Task: estimate the hybrid DFT (HSE06) result for monoclinic Ba₈CuGa₂ (C2/m) (remark: doubtful: it includes the strain energy of another functional's geometry).
Answer: formation enthalpy -0.12 eV per atom

Q: What does vdW-DF-cx give for monoclinic ThSe₂Cl₂ (C2/m) (remark: doubtful: it includes the strain energy of another functional's geometry)?
A: The formation enthalpy is -1.69 eV per atom.